With hybrid DFT (HSE06), we obtain for EuV(PO4)2 (C2/m) a magnitude of the largest Eu magnetic moment within atomic spheres of 6.13 Bohr magnetons and a magnitude of the largest V magnetic moment within atomic spheres of 1.36 Bohr magnetons.
Calculations on monoclinic Sc6Sb5As (C2/m, monoclinic) with DFT (r2SCAN) yield an EFG Vzz (As) of 0.62 ×10²¹ V/m², an As quadrupolar asymmetry parameter ηQ of 0.23, an unsigned quadrupole coupling constant (QCC) of As of 4.63 MHz and a highest nuclear quadrupole resonance frequency of arsenic of 2.34 MHz.
Calculations on trigonal RbZnInCl6 (P-31c, trigonal) with r2SCAN+rVV10 yield an EFG Vzz (Rb) of -3.40 ×10²¹ V/m², a Rb quadrupolar asymmetry parameter ηQ of 0.00, an unsigned quadrupole coupling constant (QCC) of Rb of 11.0 MHz, a highest nuclear quadrupole resonance frequency of rubidium of 5.49 MHz, an EFG Vzz (Zn) of -0.061 ×10²¹ V/m² and a Zn quadrupolar asymmetry parameter ηQ of 0.00.
With r2SCAN+rVV10, we obtain for rhombohedral CsTlBr3 (R-3, rhombohedral) a formation energy from the elements of -1.28 eV/atom.
Calculations on triclinic Mg2In2Bi (P-1, triclinic) with r2SCAN+rVV10 yield an imaginary dielectric function ε2 (interband only) at 3 eV of 10 and an imaginary dielectric function ε2 (interband only) at 5 eV of 2.2.
With DFT (r2SCAN), we obtain for tetragonal La2IrPtZn (P4/nmm, tetragonal) an imaginary dielectric function ε2 (interband only) at 0.5 eV of 56, an imaginary dielectric function ε2 (interband only) at 0.75 eV of 41, an imaginary dielectric function ε2 (interband only) at 1 eV of 29, an imaginary dielectric function ε2 (interband only) at 1.25 eV of 25, an imaginary dielectric function ε2 (interband only) at 1.5 eV of 25 and an imaginary dielectric function ε2 (interband only) at 2 eV of 22.
With DFT (r2SCAN), we obtain for orthorhombic MnPd5Au6 (Cmmm, orthorhombic) a DOS(EF) (with SOC) of 0.38 per eV per atom.
Calculations on monoclinic Ni2ZrTe3 (P2_1/m, monoclinic) with r2SCAN+rVV10 yield a magnetisation μ0M of 0.063 T and a P(EF) of -44 %.